Simulation summary

Within r2SCAN, ordered Sr$_{0.5}$Ca$_{0.5}$F$_{2}$(0001) in R$\bar{3}$m (outermost layer F, subsurface Sr, from the bulk band edges) is found to have an electron affinity χ of 0.6 eV.
Within HSE06, BiSb$_{3}$Te$_{6}$(0001) in R3m (outermost layer Te, subsurface Sb, Te, Sb, Te, Te and Bi, from the bulk band edges) is found to have an electron affinity χ of 4.4 eV.
Within r2SCAN+rVV10, the (10-11) surface of CaCl2·6H2O in P321 (ending in H over HO2, from the bulk band edges) is found to have an electron affinity χ of 2.0 eV.
Within HSE06, the (111) surface of Cu2HgSiTe2Se2 in Fmm2 (ending in half a plane of Hg over Te, from the bulk band edges) is found to have an electron affinity χ of 4.2 eV.